1. hydroxylated (1̄11) face of monoclinic-phase HfO₂ bearing 2.3 terminal and 2.3 bridging OH groups per square nanometer, surface Hf atom (bonded to 6 O, and to N of the adsorbate; 1.5 Å below the adsorbate-free surface's top heavy atom) beside the adsorbed product of the step O-H* + SiH2(NEt2)2 → O-SiH2(NEt2)* + HNEt2, coverage 0.76 per nm²: HSE06 ΔSCF on r2SCAN+rVV10 geometries (remark: its lab check passed, but had no case like this; the product may have lower forms; less sure for a transition metal in a compound) core-level Hf 4f7/2 binding-energy shift (relative to the substrate's own line) 0.23 eV
2. sinoite (disilicon dinitride oxide), O–N defect pair (O_N–N_O), charge +1, spin 1/2, about C1 symmetry, nucleus: N with 3 Si at 1.70 to 1.74 Å, 2.68 Å from the atom with the most spin: r2SCAN on HSE06 geometries (remark: in a test radical the isotropic part was over 25% off the all-electron value) isotropic ¹⁴N hyperfine coupling a 9.32 MHz, axial ¹⁴N hyperfine coupling b (A∥ = a + 2b) 3.66 MHz
3. monoclinic zirconium dioxide, Ga–C defect pair (Ga_Zr–C_O), charge 0, spin 1/2, on the O site with 3 Zr at a mean 2.09 Å, about C1 symmetry, nucleus: Zr with 7 O at 2.05 to 2.30 Å and 1 C at 2.76 Å, 2.76 Å from the atom with the most spin: PBEsol on HSE06 geometries (remark: this charge is never the stable one; the isotropic part lacks core polarization) axial ⁹¹Zr hyperfine coupling b (A∥ = a + 2b) -2.84 MHz
4. the reaction SiH2Cl2* → SiHCl2* + H* on Si-terminated NiSi2(111) precovered with 1.7 PF3 per nm², 1.15 nm² cell: harmonic transition-state theory on RPBE//rev-vdW-DF2 log10 of the reaction probability per collision from the gas (300 °C, if the layer doesn't block it) -10.5